DFT results

When Cu2ZnO4 (I41/a) is calculated with PBEsol, the ΔHf is -0.70 eV per atom. We ran rMS-RPBEl on CuLa2Pd3Si4 (No. 115) (remark: doubtful: it includes the strain energy of another functional's geometry) and found that its ΔHf is -0.84 eV per atom. When Cu2GePY (No. 107) is calculated with PBEsol, the ΔHf is -0.62 eV per atom. When Al5Bi3Ga2N4 (No. 160) is calculated with optB88-vdW (remark: doubtful: it includes the strain energy of another functional's geometry), the ΔHf is -0.58 eV per atom. When RuSi2Ta2 (No. 127) is calculated with revTPSS, the ΔHf is -0.65 eV per atom. We ran r²SCAN on Rh3Ti2 (No. 71) and found that its ΔHf is -0.76 eV per atom. When AsCaO6P (No. 149) is calculated with vdW-DF (remark: doubtful: it includes the strain energy of another functional's geometry), the ΔHf is -1.99 eV per atom. We ran PBEsol on MgSr2Te3 (No. 164) (P-3m1 configuration, 17% heteroatomic pairs) and found that its ΔHf is -1.40 eV per atom. We ran HSE06 on RhCu7 (Fm-3m) and found that its ΔHf is -0.01 eV per atom. We ran WC on CuGa4MnSc2 (No. 38) (remark: doubtful: it includes the strain energy of another functional's geometry) and found that its ΔHf is -0.45 eV per atom. We ran r²SCAN+rVV10 on MoSe2Te2Zr (No. 10) and found that its ΔHf is -0.77 eV per atom. When Br4I2K2Nb (No. 139) is calculated with PET-OMat-S (machine-learned potential), the ΔHf is -1.28 eV per atom. When V3S3Se2Te (P3m1) is calculated with optPBE-vdW (remark: doubtful: it includes the strain energy of another functional's geometry), the ΔHf is -0.77 eV per atom. We ran SevenNet-l3i5 (machine-learned potential) on In5N3As2 (I4/mmm) and found that its ΔHf is 0.42 eV per atom. We ran LDA on AgNb4 (No. 87) (remark: doubtful: it includes the strain energy of another functional's geometry) and found that its ΔHf is 0.19 eV per atom. We ran HSE06+D3(BJ) on C7H5BrS2 (No. 4) (remark: doubtful: it includes the strain energy of another functional's geometry) and found that its ΔHf is 0.09 eV per atom.